Simulation summary

HSE06-D3//r2SCAN+rVV10 gives SiH₂Cl₂ adsorbed on fluorinated anatase TiO₂(101), with 5.2 terminal F and 5.2 bridging F per nm² (associative (non-dissociative) adsorption at 0.86 nm⁻²) (remark: not checked against measurements) an adsorption energy, negative when adsorption is favourable of -0.45 eV.
DFT (PBEsol) gives TiO₂ (rutile) ((110) film clamped to the lattice of RuO2, space group Cmm2, the ideal rutile cell's axes a ≤ b) (remark: the same calculation in PBEsol on the r2SCAN+rVV10 structure missed its lab check) a high-frequency dielectric constant along a of 7.37, an optical dielectric constant along the b axis of 7.37 and an ε∞ (E ∥ c) of 7.70.
RPBE gives interfacial F in the Rh(111)/Ti-TiN(111) coincidence interface (Ti-terminated TiN) (A = 1.00 nm² per solute, coincidence lattice of 16:13 surface meshes, azimuthal rotation 13.9°, TiN strained by -0.4% and -0.4%) (remark: the same calculation in r2SCAN missed its lab check; an idealized interface, with no sites tried inside the TiN; the conductor would break within itself first) a Rice-Wang change in cleavage work per impurity atom (negative when embrittling), impurity left on the Rh side of the cleaved interface of -1.59 eV.
scalar-relativistic LDA gives an isolated neutral P–Sr atom pair (lowest potential curve found, separated-atom asymptote set to zero) (remark: not checked against measurements) an interaction potential at an internuclear distance of 0.2 Å of 10561.6 eV, an interaction potential at an internuclear distance of 0.25 Å of 6487.7 eV, an interaction potential at an internuclear distance of 0.3 Å of 4222.6 eV, an interaction potential at an internuclear distance of 0.35 Å of 2902.1 eV, an interaction potential at an internuclear distance of 0.4 Å of 2089.6 eV and an interaction potential at an internuclear distance of 0.45 Å of 1543.2 eV.
scalar-relativistic CCSD(T) gives an isolated neutral N–Rh atom pair (b = 0 trajectory on the lowest electronic state found, as a function of relative translational energy) (remark: not checked against measurements) an apsis of the collision at 1000 eV of 0.4269 Å and an apsis of the collision at 3000 eV of 0.2773 Å.
ωB97M-V//ωB97X-D3(BJ) gives the gas-phase ligand exchange WCl6 + Si2H6 → WHCl5 + SiH3SiH2Cl a κ_Eck at 100 °C for the highest-lying TS of 1, a κ_Eck at 200 °C for the highest-lying TS of 1, a κ_Eck at 300 °C for the highest-lying TS of 1 and a κ_Eck at 400 °C for the highest-lying TS of 1.
LAK on r2SCAN geometries gives an O atom (bonded to 1 In and 2 Ga; 3.74 Å from the defect) at interstitial H (charge +1; as a hydroxyl; nearest metals Ga at 2.4 Å, In at 2.6 Å, In at 2.6 Å, In at 2.9 Å and In at 3.2 Å) in a-InGaO (In:Ga = 1:1) (remark: such values missed their lab check; a learned potential made the glass) an oxygen-17 quadrupolar coupling C_Q of 3.12 MHz.
r2SCAN meta-GGA predicts that Au at the C position in titanium carbide (TiC) in Fm3̄m (Δμi ≤ 0 and vacancy E_f ≥ 0 as the only bounds on the rich limits, no limits from other compounds) (remark: not checked against measurements) has an E_sol(Au), Ti-rich, μ_Au = E_bulk(Au) of 4.04 eV and an E_sol(Au), C-rich, μ_Au = E_bulk(Au) of 4.84 eV.